| Crystal | Space group | System | Functional | Remark | Result |
|---|---|---|---|---|---|
| Fe2CoNi | P3m1 | - | PBEsol | - | lattice constant a 2.430 Å; lattice constant c 7.784 Å; density 9.565 g/cm³; mean distance to the nearest neighbour 2.364 Å |
| SnSi2O6 | C222 | - | HSE03 | - | calculated smallest direct gap 4.835 eV |
| MoCo8Ni | P3m1 | - | PET-OMat-S (machine-learned potential) | without LO-TO splitting | top optical phonon 280 cm⁻¹ |
| HfTa2Nb2C5 | P1 | Cm order | AM05 | - | calculated band gap 0.0 eV |